Computed values

crystal, system, method, remark, stable charge state with the Fermi level at the VBM of monoclinic HfO₂ [e], stable charge state at EF = E_CBM of monoclinic HfO₂ [e]
an O vacancy near the interface of monoclinic HfO2(001) on amorphous SiO2, 0.7 Å into the monoclinic HfO2 from interface 1, TASK, one site in one model; shallow levels aren't counted, 2, 0.00